Computed values

* SrCaCu(PO₄)₂ (P-1): r2SCAN+U EFG Vzz (Sr) 3.66 ×10²¹ V/m², η of the EFG at Sr 0.96, abs(CQ) for Sr 27.0 MHz, Sr NQR frequency ν_NQR (highest line) 4.15 MHz, EFG Vzz (Ca) -1.94 ×10²¹ V/m², η of the EFG at Ca 0.39
* NdCo₂Ge₂ (I4/mmm): r2SCAN meta-GGA EFG Vzz (Co) -2.63 ×10²¹ V/m², η of the EFG at Co 0.98, abs(CQ) for Co 26.7 MHz, Co NQR frequency ν_NQR (highest line) 5.13 MHz, EFG Vzz (Ge) 9.26 ×10²¹ V/m², η of the EFG at Ge 0.07